Formula, Space group, System, Functional, Remark, Result
Sc2YAl2N5, R3m, +3% biaxial strain in the (0001) plane, HSE06, -, "theoretical smallest direct gap 2.473 eV; energy relative to the unstrained cell 29.50 meV/atom; mean in-plane stress, positive in tension 14.02 GPa"
Sn3SSe2, #15, -, PBEsol, -, density 5.950 g/cm³; mean distance to the nearest neighbour 2.901 Å; lattice constant a 7.191 Å; lattice constant b 12.49 Å; lattice constant c 7.204 Å; β of the conventional cell 109.6 °
RbGaH, R-3m, -, PBEsol, -, theoretical band gap 0.0 eV
titanium iridium bismuth antimonide Ti2Ir2BiSb, #115, -, PBEsol, -, bulk modulus 162 GPa
KBrF2, #194, -, LDA, -, energy of formation -2.0 eV/atom
CsLiSnF6, P312, -, r2SCAN, -, static permittivity 5
Cd2BiSbO6, #148, -, r2SCAN, -, mean electron mass 0.35 m_e
niobium nickel silicide NbNiSi, #189, -, optB86b-vdW, -, volume 14 Å³/atom
Sc2RuCo, Fm-3m, -, LDA, -, energy of formation -0.5 eV/atom
ordered Al0.25In0.75As0.25Sb0.75, #25, -, rMGGAC, -, hole mass (harmonic mean over directions) 0.350 m_e
ordered Cd0.5Zn0.5GeSb2, #82, -, LDA, -, bulk modulus 53 GPa
Pb5SnS2Te4, #6, (100)-plane biaxial strain: -2.4%, PBEsol, -, "energy relative to the unstrained cell 8.147 meV/atom; mean in-plane stress, positive in tension -1.768 GPa"
K2HfBr6 (potassium hexabromohafnate), #12, -, r2SCAN, -, mean distance from the K site to its 5 nearest neighbours 3.421 Å
W2IrPt, I4/mmm, -, MACE-MPA-0 (machine-learned potential), -, bulk modulus 344 GPa
Au4Li intermetallic, #139, -, r2SCAN, -, phonon-limited resistivity at 300 K 4 μΩ cm
Sr4ZnIn intermetallic, #123, -1.2% axial strain in the [001] direction, HSE06, without LO-TO splitting, top optical phonon 114 cm-1
tin bismuth selenide SnBi4Se7, #164, -, TASK, -, hole mass (harmonic mean over directions) 0.424 m_e
ZrNb2WS8, P3m1, -, rVV10, -, volume 20 Å³/atom
La2Zr2O7 (lanthanum zirconate), #227, -, r2SCAN, -, theoretical smallest direct gap 4.560 eV
SrCuAgSnSSe3, P1, -, PBEsol, -, shear modulus (Hill average) 14.66 GPa; Young's modulus (Hill average) 39.07 GPa; Poisson's ratio (Hill average) 0.332; longitudinal speed of sound in a polycrystal 3.248 km/s; transverse speed of sound in a polycrystal 1.627 km/s
ordered Sr0.5Ca0.5GeTe0.5S1.5, #6, -, HSE06, -, theoretical band gap 1.5 eV
scandium zinc tin oxide Sc2ZnSnO6, #146, +2% axial strain in the [0001] direction, r2SCAN, -, mean transverse strain -0.464 %
barium palladium hydride Ba2PdH4, #139, -, PET-MAD-S 1.6 (machine-learned potential), -, energy of formation -0.6 eV/atom
CsGaTe2, C2, -, r2SCAN, without LO-TO splitting, top optical phonon 240 cm-1
MoRh3Ga2 intermetallic, #123, -, HSE06, without LO-TO splitting, top optical phonon 256 cm-1
scandium indium gallium nitride Sc3In3GaN7, #160, -, GW (G₀W₀@r²SCAN), -, theoretical band gap 2.0 eV
BNbO4, #216, -, HSEsol, -, theoretical band gap 6.0 eV
ScZr4Tl intermetallic, #65, -, N12, -, energy of formation -0.1 eV/atom
Nb7Au, P4/mmm, -, HSE06, -, density of states within about 0.2 eV of the Fermi level 0.614 states/eV per atom; shear modulus (Hill average) 64.67 GPa; Young's modulus (Hill average) 174.2 GPa; elastic constant C11 276.2 GPa; elastic constant C12 151.5 GPa; elastic constant C13 134.8 GPa
D019 WCo3, P63/mmc, -3% biaxial strain in the (0001) plane, r2SCAN, -, "density of states within about 0.2 eV of the Fermi level 0.561 states/eV per atom; spin polarisation near the Fermi level 9.74 %; largest spin moment on one atom 0.744 μB; energy relative to the unstrained cell 45.00 meV/atom; mean in-plane stress, positive in tension -22.64 GPa"
Y2SnAlC, P4/mmm, -, PBEsol, without LO-TO splitting, top optical phonon 702 cm-1
TaAuAl intermetallic, #129, -, r2SCAN, -, phonon-limited resistivity at 300 K 28 μΩ cm